| compound | space group | functional | energy offset between the first and second valence bands [eV] |
|---|---|---|---|
| trigonal Lu₂O₂S | P3̄m1 | r2SCAN | 0.00 |
| Rb2Cr2O7 | P21/c | r2SCAN | 0.00 |
| orthorhombic Sr₃WO₅Cl₂ | Cmcm | r2SCAN | 0.13 |
| Sr6Bi3P | P21/c | r²SCAN+rVV10 | 0.00 |
| tetragonal NaAcW₂O₈ | I4̄ | r2SCAN | 0.00 |
| monoclinic K₂ZnBr₄ | P2₁ | r²SCAN+rVV10 | 0.03 |
| monoclinic Na₂Pb₃HfS₆ | C2/m | r2SCAN | 0.75 |
| monoclinic NH₄Y(SO₄)₂·H₂O | P2₁/c | r2SCAN | 0.00 |